- AgCuCoO2 (space group Pnma): PBE+U V/N 12.9 A^3/atom
- TaN (space group P-62m): DFT (PBEsol) unit-cell parameter a 5.181 Å, unit-cell edge length c 2.894 Å, density 14.44 g/cc, avg. NN distance rNN 2.077 Å; vs experimental value: a = 5.191, c = 2.906 Å (ε, hexagonal), density 14.1 g/cm³ (hexagonal, directly measured, not X-ray density)
- Sb2STe2 (space group R3m), (0001) in-plane biaxial strain of +1%, no out-of-plane cell relaxation: PBE+D3(BJ) avg. NN distance rNN 2.912 Å, minimum first-shell coordination distance d_min of Sb 2.742 Å, longest Sb bond length in the first coordination shell 3.197 Å
- TlBiBr4 (space group Cmmm): HSE06@PBE calculated direct gap Eg,dir 1.838 eV
- ordered Zr0.75Hf0.25O2 (space group Pmm2), uniaxial strain ε = +1.5% along [100]: DFT (PBEsol) electron band mass 0.78 mₑ
- Ag2Cu2Al (space group Immm), +2.4% biaxial strain in the (100) plane: DFT (r2SCAN) calculated band gap 0.00 eV
- ZnPt (space group Pm-3m): DFT (PBEsol) (remark: doubtful) avg. Fermi velocity vF 5.509 10⁵ m/s
- AuCu3-type ScIn3, using the YIn3 cell parameters: WC mean density of states in a window of roughly ±0.2 eV centred on EF 0.519 states/eV per atom